{"formula": "Ca4CdCuO6", "sg": "C2/m, no. 12", "xc": "r2SCAN", "electron effective mass m* [m_e]": 2.18}
{"formula": "Pd2ZnAl", "sg": "P4/mmm", "xc": "LAK", "average volume per atom [A^3/atom]": 14.9}
{"formula": "Ba2AlNbO6", "sg": "Fm-3m", "xc": "r2SCAN+D3(BJ)-ATM", "remark": "doubtful", "harmonic mean of the directional hole effective masses [m_e]": 1.233}
{"formula": "anticotunnite Li2S", "case": "-1.5% biaxial strain in the (100) plane, other dimensions held", "xc": "HSE06+BSE", "589 nm refractive index with excitonic contributions included": 2.392}
{"formula": "In3Ti", "sg": "I4/mmm, no. 139", "xc": "PBEsol", "remark": "without LO-TO splitting", "top zone-centre optical mode [1/cm]": 196}
{"formula": "Cd2Be2S3Se", "sg": "Amm2", "case": "at 7.5 GPa", "xc": "TASK", "calculated band gap E_g [eV]": 3.13}
{"formula": "CaO6SiTe", "sg": "P-6c2, no. 188", "xc": "r2SCAN", "calculated band gap E_g [eV]": 4.20}
{"formula": "Bi2Sn2Te5", "sg": "P-3m1, no. 164", "xc": "rVV10", "average volume per atom [A^3/atom]": 35.1}
{"formula": "AsBGaN", "sg": "P-6m2, no. 187", "xc": "MS0", "remark": "doubtful: it includes the strain energy of another functional's geometry", "ΔE_f [eV per atom]": 0.13}
{"formula": "AgInTe2", "sg": "I-42m, no. 121", "case": "+0.5% biaxial strain in the (110) plane", "expt.": "unstrained AgInTe2 (I-42d): smallest direct gap 1.12 eV (300 K, absorption)", "xc": "GW (G₀W₀@r2SCAN)", "calculated minimum direct energy gap [eV]": 1.866}
{"formula": "InGeSbTe3", "sg": "P3m1", "xc": "LDA", "remark": "doubtful: it includes the strain energy of another functional's geometry", "ΔE_f [eV per atom]": -0.11}
{"formula": "oP10-B4Cr", "xc": "HSE06", "N(E) within ~0.4 eV of E_F [states/eV per atom]": 0.068}